Computed values

compound; symmetry; system; functional; result
monoclinic Al2Ga3BN6; Cm; P = 6 GPa; DFT (LDA); mean electron mass 0.31 electron masses
Rb4ZrSe4; P-43m; -; DFT-HSE06; theoretical band gap 3.67 eV